{"formula": "Br3F", "sg": "Cmc21", "case": "at 6 GPa", "xc": "rev-vdW-DF2", "electron effective mass [m_0]": 0.31}
{"formula": "tetragonal indium monoselenide", "sg": "P41212, tetragonal", "experiment": "InSe (rhombohedral, R3m): smallest direct gap = 1.35 eV", "xc": "r²SCAN+D3(BJ)", "calculated lowest direct band-gap energy E_dir [eV]": 1.931}
{"formula": "rhombohedral Sc4IrAg2Zn", "sg": "R-3m, rhombohedral", "case": "at 8 GPa", "xc": "OFR2", "DOS near E_F (about ±0.2 eV) [states/eV per atom]": 0.645}
{"formula": "AuNiS2", "sg": "P2/c", "xc": "PET-OMat-S (machine-learned potential)", "remark": "without LO-TO splitting", "highest optical phonon frequency at Γ [cm-1]": 365}
{"formula": "cubic TaPtSi", "sg": "F-43m, cubic", "xc": "WC", "remark": "doubtful: it includes the strain energy of another functional's geometry", "formation energy [eV per atom]": -0.32}
{"formula": "trigonal NiRuF6", "sg": "P312, trigonal", "xc": "r²SCAN-L", "DOS near E_F (about ±0.2 eV) [states/eV per atom]": 0.615, "spin polarisation near the Fermi level [%]": -100, "maximum site-projected spin moment [μB]": 1.727}
{"formula": "orthorhombic ZrCuAl", "sg": "Imma, orthorhombic", "xc": "DFT (LDA)", "DOS near E_F (about ±0.2 eV) [states/eV per atom]": 1.156}
{"formula": "tetragonal lead-tin yellow type I", "sg": "I4/mmm, tetragonal", "case": "at 12 GPa", "xc": "DFT-HSE06", "calculated lowest direct band-gap energy E_dir [eV]": 3.013}
{"formula": "Be4ZnSe5", "sg": "I-4m2", "xc": "GFN1-xTB (tight binding)", "VRH shear modulus G [GPa]": 51.99, "Young's modulus (Voigt–Reuss–Hill average) [GPa]": 127.3, "elastic stiffness coefficient c11 [GPa]": 160.5, "elastic stiffness coefficient c12 [GPa]": 18.98, "elastic stiffness coefficient c13 [GPa]": 51.78, "elastic stiffness coefficient c33 [GPa]": 128.1}
{"formula": "orthorhombic Ba4MgZn3Ge4", "sg": "Imm2, orthorhombic", "xc": "AM05", "volume per atom [Å3/atom]": 27.9}
{"formula": "triclinic BeCu2SiTeSe3", "sg": "P1, triclinic", "xc": "BEEF-vdW", "electron effective mass [m_0]": 0.28}
{"formula": "tetragonal RhPdNi2Ge2", "sg": "P4mm, tetragonal", "case": "+1.5% uniaxial strain parallel to [100]", "xc": "DFT-PBEsol", "volume per atom [Å3/atom]": 13.1}